Simulation summary

Q: What does r2SCAN shifted to the HSE06 gap give for Li2AcNpF8 (I-4)?
A: The RI at 589 nm (polarization ⊥ c) is 1.52 and the refractive index at 589 nm for light polarized along c is 1.55.

Task: estimate the r2SCAN+U shifted to the HSE06 gap result for SrVSiO5 (C2/c).
Answer: refractive index at 589 nm normal to the bc plane 1.94, index of refraction along b at a wavelength of 589 nm 1.97 and refractive index at 589 nm for light polarized along c 2.36